First-principles data

Task: estimate the B2GP-PLYP-D3(BJ)//ωB97X-D3(BJ) result for the gas-phase dissociation Ir(EtCp)(C2H4) → Ir(C2H4) + EtCp (remark: not checked against measurements).
Answer: energy required to break the bond at T = 0 K 4.20 eV

Q: What does HSE06 (partly with r2SCAN force constants) + T-matrix and Boltzmann transport give for O_{Sb} in zinc-blende aluminium antimonide (1E20 defects/cm3 of charge -1, O relaxes away from the ideal site, phonon scattering by carriers not included) (remark: the same calculation in r2SCAN missed its lab check on dopants that give free carriers; the defect's scattering is probably a little low)?
A: The suppression of the phonon thermal conductivity at 300 K is 82 % and the additional thermal resistivity at 300 K is 68 m K/kW.

Task: estimate the harmonic transition-state theory on rev-vdW-DF2 result for the elementary step *MoBr4 + *BH2 → *MoBr3 + *BH2Br on the Mo(110) surface (remark: this method missed its lab check on barriers; only an estimate, as no saddle converged; a reactant or product has no intact minimum; further bonds break past the saddle).
Answer: log10 of the site-normalized forward rate constant in s⁻¹ at unit coverages, 200 °C 4.1, log10 of the site-normalized forward rate constant in s⁻¹ at unit coverages, 300 °C 5.4 and log10 of the site-normalized forward rate constant in s⁻¹ at unit coverages, 400 °C 6.3

Q: What does transition-state theory with Eckart tunneling on r2SCAN-D4//ωB97X-D3(BJ) give for the gas-phase reaction HfCp2Cl2 + Si(O)(OSiH3)2 → Hf(OSi(OSiH3)2(cyclo[CHCHCHCHCH]))CpCl2 (second reactant: a molecular model of a silanone, which is an Si=O; surface modeled: silica) (remark: not checked against measurements)?
A: The log10 k at 100 °C (high-pressure limit, k in cm³ molecule⁻¹ s⁻¹) is -21.0, the log10 k at 200 °C (high-pressure limit, k in cm³ molecule⁻¹ s⁻¹) is -20.1, the log10 k at 300 °C (high-pressure limit, k in cm³ molecule⁻¹ s⁻¹) is -19.4 and the log10 k at 400 °C (high-pressure limit, k in cm³ molecule⁻¹ s⁻¹) is -18.9.